First-principles data

Compound, System, Theory, Remark, Result
c-CCCH(O)CHCH/Ir(211), -, optB88-vdW//rev-vdW-DF2, the same calculation in rev-vdW-DF2 missed its lab check, "energy of formation from H2O(g), CH4(g) and H2(g) 5.64 eV"
adsorbed CH2C(O)O on Mo(111), -, optB88-vdW//rev-vdW-DF2, the same calculation in rev-vdW-DF2 missed its lab check, "energy of formation from CH4(g), H2O(g) and H2(g) 0.06 eV"
"oxygen interstitial defect in a-In-Zn-O, In/Zn = 2/1", "at a site where it rests at charge 0 as a peroxide ion, with O bonded to Zn at 2.02 Å, In at 2.31 Å, and O bonded to In at 2.12 Å, Zn at 2.15 Å, Zn at 2.16 Å, Fermi level at the conduction band minimum, against ½O2", HSE06 (relaxed in HSE06), "a learned potential made the glass; not checked against measurements, and a related check on crystals missed; one site in one model", formation energy in charge state 0 0.83 eV; formation energy in charge state -2 -0.22 eV
N_O in low-density a-InGaZnO4 (5.53 g/cm³), "where the host O had bonds of 1.96 Å to Zn and 2.05 and 2.07 Å to In, Fermi level at the bottom of the conduction band, with respect to 1/2 N2 and 1/2 O2", HSE06, "a learned potential made the glass; not checked against measurements, and a related check on crystals missed; one site in one model", formation energy in charge state -1 3.78 eV
single Ru adatom on the hcp Ru (10-12) surface, "unreconstructed surface, lowest-energy termination", r2SCAN, not checked against measurements; uses lower magnetic states in which it wasn't relaxed, energy of formation relative to the bulk 0.31 eV
"fluorine interstitial defect in a-In-Ga-O, In/Ga = 1/2", "fluoride site in the -1 state, F–cation distances 1.92 Å (Ga) and 2.14 Å (In), E_F at the CB edge, ref. ½F2", DD-PBE0, a learned potential made the glass; not checked against measurements; one site in one model, formation energy in charge state -1 -3.91 eV
an O vacancy near the interface of amorphous Al2O3 on amorphous InGaZnO4, "6.6 Å into the amorphous InGaZnO4 from interface 2, at a site bonded to 2 Ga + 1 In + 1 Zn, Fermi level at the VBM of amorphous InGaZnO4, against O2 molecules", HISS, one site in one model; a lower structure may be missing; not checked against measurements, defect formation energy in charge state +2 -2.92 eV
Rh(cyclo[C(CHCH3)CHCHCHCH]) adsorbed on Rh(111) precovered with 4.0 N per nm², cell cross-section 1.01 nm^2, r2SCAN+rVV10//rev-vdW-DF2, the same calculation in rev-vdW-DF2 missed its lab check on clean surfaces; the slab's lower magnetic state isn't used, "formation energy, ΔE_form, using solid Rh, CH4 gas and H2 gas as references 7.05 eV"
one added water molecule (whole or as two hydroxyls) in amorphous In-Zn oxide (In:Zn = 1:3), "at a site beside a void where it rests at charge 0 as two hydroxyls, with O bonded to Zn at 1.95 Å, In at 2.12 Å, and O bonded to Zn at 1.94 Å, Zn at 2.03 Å, In at 2.24 Å, Fermi level at the conduction band minimum, against water vapour", HISS, "a learned potential made the glass; not checked against measurements, and a related check on crystals missed; without dispersion; one site in one model", formation energy in charge state 0 -0.83 eV
interstitial H near the interface of amorphous SiO2 on amorphous InGaZnO4 (model 2), "0.6 Å into the amorphous InGaZnO4 from interface 1, bonded to 1 O at charge +1, bonded to 1 In + 1 Zn at charge -1, Fermi level at the VBM of amorphous InGaZnO4, against H2 molecules", HSE06, one site in one model; includes a wider rearrangement of the stack; not checked against measurements, defect formation energy in charge state +1 -3.20 eV
AlH3F adsorbed on Al-terminated Al3Ta(110), -, rev-vdW-DF2, "this method missed its lab check; some starts fell apart, so it may be short-lived", "formation energy, ΔE_form, using solid Al, HF gas and H2 gas as references -2.48 eV"
acac adsorbed on Al/Ir-terminated IrAl(110), acac: acetylacetonate, r2SCAN+rVV10//rev-vdW-DF2, the same calculation in rev-vdW-DF2 missed its lab check, "energy of formation from CH4(g), H2O(g) and H2(g) 4.37 eV"